DFT results

perovskite lanthanum rhodate
functional: DFT (r2SCAN)
calculated band gap: 0.84 eV
lab value: band gap = 1.6 eV

orthorhombic CuAgSe2 in Immm, no. 71
functional: hybrid DFT (HSE06)
calculated band gap: 0.00 eV

orthorhombic AuCuCsS2 in Cmme, no. 67
functional: hybrid DFT (HSE06)
calculated band gap: 0.00 eV

monoclinic LaSr2RbBr8 in P2/m, no. 10
functional: hybrid DFT (HSE06)
calculated band gap: 5.20 eV

trigonal PdBiTeO6 in P-31c, no. 163
functional: hybrid DFT (HSE06)
calculated band gap: 1.70 eV

trigonal W2HoCsO8 in P-3m1, no. 164
functional: hybrid DFT (HSE06)
remark: 4f levels left out
calculated band gap: 6.21 eV

monoclinic Sn2Ir2VNb in Pm, no. 6
functional: hybrid DFT (HSE06)
calculated band gap: 1.16 eV

triclinic SnUIn2Cl8 in P-1, no. 2
functional: hybrid DFT (HSE06)
calculated band gap: 2.37 eV

BiCdS2Cl in Pnma
functional: hybrid DFT (HSE06)
calculated band gap: 2.78 eV

monoclinic SnCr5Se8 in Cm, no. 8
functional: hybrid DFT (HSE06)
calculated band gap: 0.00 eV

monoclinic SnTlF7 in P21/c, no. 14
functional: hybrid DFT (HSE06)
calculated band gap: 4.19 eV

monoclinic In2AuPd6 in C2/m, no. 12
functional: DFT (r2SCAN)
calculated band gap: 0.00 eV

cubic AgYbFr2Cl6 in Fm-3m, no. 225
functional: hybrid DFT (HSE06)
calculated band gap: 2.61 eV

monoclinic PuCaGe2O7 in C2, no. 5
functional: hybrid DFT (HSE06)
calculated band gap: 3.42 eV

ZnMn10N8 in C2/m
functional: hybrid DFT (HSE06)
calculated band gap: 0.00 eV

trigonal NiBaTeO6 in P312, no. 149
functional: GW (G0W0@r2SCAN)
calculated band gap: 2.83 eV

tetragonal Lu2Ba3O5F2 in I4/mmm, no. 139
functional: hybrid DFT (HSE06)
calculated band gap: 5.11 eV

triclinic C22H18N4O2S2 in P-1, no. 2
functional: hybrid DFT (HSE06)
calculated band gap: 2.77 eV

rhombohedral PuTl2RbI6 in R3, no. 146
functional: hybrid DFT (HSE06)
calculated band gap: 2.52 eV

ZrRuIr2 in P4/mmm
functional: hybrid DFT (HSE06)
calculated band gap: 0.00 eV

Ca6ZrO8 in Fm-3m
functional: hybrid DFT (HSE06)
calculated band gap: 5.76 eV

RbKIn2I4 in P2/m
functional: hybrid DFT (HSE06)
calculated band gap: 3.12 eV

Cd3BeS4 in I-42m
functional: GW (G0W0@r2SCAN)
calculated band gap: 3.05 eV

trigonal Cm2PoS2 in P-3m1, no. 164
functional: hybrid DFT (HSE06)
calculated band gap: 2.33 eV